Calculated properties

Crystal	Symmetry	System	Functional	Remark	Result
rhombohedral Y6WO12	R-3	under 8 GPa pressure	DFT-PBEsol	-	median optical transition energy 8.586 eV
orthorhombic copper antimony disulfide	Pnma	under 3 GPa pressure	DFT (r2SCAN)	-	median optical transition energy 3.359 eV
tetragonal bismuth germanate	I4/mmm	+4.5% strain along [110], no Poisson relaxation	r²SCAN+D3(BJ)	-	median optical transition energy 6.776 eV; strain energy E_s 20.90 meV/atom; uniaxial tensile stress (negative in compression) 12.32 GPa
monoclinic LaYbH2O4	Pm	(100) plane strained biaxially by -1.6%	DFT (r2SCAN)	4f levels left out	median optical transition energy 10.37 eV; strain energy E_s 3.756 meV/atom; mean in-plane stress (negative in compression) -3.054 GPa
CaSbO3	R-3	-	r²SCAN+D3(BJ)	-	median optical transition energy 6.603 eV
cadmium germanium phosphide chalcopyrite	-	-	DFT (LDA)	-	median optical transition energy 3.410 eV
cubic Fr2TeCl6	Fm-3m	+2.4% (110) biaxial strain, out-of-plane dimension fixed	DFT (r2SCAN)	-	median optical transition energy 7.210 eV; strain energy E_s 2.032 meV/atom; mean in-plane stress (negative in compression) 0.542 GPa
Pb2Cd3SnSe6	P3m1	-	MS-PBEl	-	median optical transition energy 2.646 eV
tetragonal InAlTe2	I4/mcm	initial space group C2/c	DFT (r2SCAN)	-	median optical transition energy 3.627 eV; relative energy E_rel (reference: I4/mcm structure) 0 meV/atom
Ag2CaSiS4	Pmn21	-1.5% biaxial strain in the (001) plane	DFT-PBEsol	-	median optical transition energy 5.547 eV; strain energy E_s 2.243 meV/atom; mean in-plane stress (negative in compression) -1.015 GPa
La2PbHfO6	R3	on the lattice of La2PbTiO6	DFT-PBEsol	-	median optical transition energy 7.096 eV
ST12 silicon	-	-	AM05	-	median optical transition energy 2.721 eV
monoclinic silver tetrachloroaurate	C2/m	cell parameters taken from AgAuBr4	r²SCAN+D3(BJ)	-	median optical transition energy 6.136 eV
W3MoO12	I4mm	-	Hartree-Fock	-	median optical transition energy 14.52 eV
O3-NaScO2	R-3m	shear strain of +6.75% between the [0001] and [1-100] directions	DFT-PBEsol	-	median optical transition energy 8.078 eV; strain energy E_s 9.154 meV/atom; shear stress component 3.859 GPa
orthorhombic Ag2HgSnS2Se2	Fmm2	-	B3PW91	doubtful	median optical transition energy 5.059 eV
monoclinic CdI3	C2	(100) plane strained biaxially by +1.6%	r²SCAN+rVV10	-	median optical transition energy 5.321 eV
monoclinic SrN6	P21/m	-	OFR2	-	median optical transition energy 5.616 eV
monoclinic silicon tetrabromide	C2/c	-	r²SCAN+D3(BJ)	-	median optical transition energy 9.469 eV
tetragonal MgAg2F8	I422	-	DFT (r2SCAN)	-	median optical transition energy 4.267 eV
cubic SiC2N4	Pn-3m	(111) plane strained biaxially by +3.6%	evGW@r²SCAN	-	median optical transition energy 10.70 eV
delafossite silver aluminate	R-3m	-1.5% [11-20] uniaxial strain	DFT-PBEsol	-	median optical transition energy 4.837 eV; strain energy E_s 2.314 meV/atom; uniaxial tensile stress (negative in compression) -4.331 GPa
tetragonal CaSnN2	P4/nmm	-	HSE06+BSE	-	median optical transition energy 5.480 eV
trigonal InAl5SbAs5	P3m1	under 1 GPa pressure	DFT (r2SCAN)	-	median optical transition energy 4.559 eV